Calculated properties

According to vdW-DF, an arsenic dopant on an oxygen site (site 5 of 7) in orthorhombic lanthanum dititanate [Cmc21] (doped with 7.14% arsenic) (remark: doubtful) has a net spin moment of the cell of 0.500 μB and a largest spin moment on one atom of 0.259 μB. At the PBEsol level, a two-dimensional (2D) nanosheet of Pt2Sn2Se5S3 (remark: doubtful) shows a mean electron effective mass of 0.79 m_e. At the r2SCAN level, Sn3SiGe2O12 [P2] shows a mean distance from Si to its 4 nearest neighbours of 1.624 Å and a mean distance from Ge to its 4 nearest neighbours of 1.746 Å. At the HSE06@PBE level, the (11-20) surface of ZnSiN2 [R3m] (4.6 Å film) shows an ionization energy of 6.55 eV. According to HSE06, caesium triiodide (010) [Pnma] (10.2 Å thick film) has an electron affinity of 3.53 eV. According to rSCAN, niobium diarsenide (100) [C2/m] (16.4 Å thick film) (remark: doubtful: it includes the strain energy of another functional's geometry) has a surface energy of 1.55 J/m2. At the PBE level, a (0001) slab of lithium gold phosphide (Li2AuP) [P63/mmc] (15.6 Å thick film) shows a work function of 1.92 eV. In the lab, PbS (Fm-3m) shows an electron affinity of 4.6 eV (300 K). According to PBE, a (110) slab of galena (lead sulphide) [Fm-3m] (4.3 Å thick film) has an electron affinity of 3.07 eV. According to SevenNet-l3i5 (machine-learned potential), Sr2HfO4 [Pbam] has a formation energy of -3.16 eV/atom. At the PBE level, a (010) slab of tin silicide (SnSi2) [Imm2] (6.2 Å layer with hydrogen surface passivation) shows an ionization energy of 4.84 eV. According to PBEsol, a neutral vacant aluminum site in indium aluminum oxide (InAlO3) [P63/mmc] (30-atom simulation cell) has a mean outward shift of the defect site's first shell of neighbours of 0.196 Å and a largest shift of a host atom of 0.250 Å. At the LDA level, the Ca-Ag compound CaAg [P4/mmm] shows a resistivity times mean free path, ρλ (along c) of 9.414 10⁻¹⁶ Ω m². According to PBEsol, Cd2SrPSb [P3m1] has a density of states within about 0.2 eV of the Fermi level of 0.034 states/eV per atom, a shear modulus (Hill average) of 25.14 GPa, a Young's modulus (Hill average) of 64.63 GPa, an elastic constant C11 of 92.69 GPa, an elastic constant C12 of 36.19 GPa and an elastic constant C13 of 29.64 GPa. At the LDA level, a substitutional arsenic atom in a sheet of carbon (1 out of 32) (remark: doubtful: the moment doesn't fit the electron count, so bands are partly filled on this k-mesh) shows a net spin moment of the cell of 0.523 μB and a largest spin moment on one atom of 0.036 μB. At the PBEsol level, Hg2TeSe [P-4m2] (remark: doubtful) shows a shear modulus (Hill average) of 11.86 GPa, a Young's modulus (Hill average) of 32.79 GPa, a Poisson's ratio (Hill average) of 0.382, a longitudinal speed of sound in a polycrystal of 2.794 km/s, a transverse speed of sound in a polycrystal of 1.222 km/s and an elastic Debye temperature of 129.7 K. According to PBE, a neutral vacant platinum site in a sheet of platinum(IV) sulfide (biaxial strain ε∥ = +2%, cell size 36 atoms) has a computed widest gap near the Fermi level of 0.583 eV and a computed gap between filled and empty levels of 0.583 eV. At the PBE level, a nitrogen dopant on an oxygen site (next to 3 Mn) in cadmium manganese oxide (Cd2Mn3O8) [P63mc] (1 out of 16) shows a net spin moment of the cell of 17 μB and a largest spin moment on one atom of 2.436 μB. At the r2SCAN level, LaScAs2O8 [I-4m2] shows a mean electron effective mass of 0.57 m_e. At the revPBE level, β-MnNi (110) (10.1 Å thick film) shows a work function of 4.29 eV. According to PET-MAD-S 1.6 (machine-learned potential), Hf substituting for Ti in TiAs [P63/mmc] (1 in 16) has a substitution energy of -0.07 eV. According to PET-MAD-S 1.6 (machine-learned potential), Al2BN3 [Amm2] (remark: doubtful: it includes the strain energy of another functional's geometry) has a formation energy of -1.12 eV/atom. According to PBEsol, Bi2Sb2S3Te3 (010) [Cm] (6.2 Å thick film) (remark: doubtful: the cell's symmetry or starting geometry may have kept it from a lower structure) has a surface energy of 0.36 J/m2. At the PBEsol level, a carbon dopant on a nitrogen site in B1 aluminium nitride (doped with 3.7% carbon) (remark: doubtful: the moment doesn't fit the electron count, so bands are partly filled on this k-mesh) shows a net spin moment of the cell of 0.778 μB and a largest spin moment on one atom of 0.194 μB. According to HSE06@PBE, a (010) slab of magnesium zinc oxide (MgZn2O3) [Imm2] (19.4 Å thick film) has an electron affinity of 4.39 eV.